Computed values

We ran r²SCAN on a neutral Sc vacancy in perovskite ScCrO3 and found that its total magnetic moment change ΔM upon vacancy formation is 1.32 Bohr magnetons.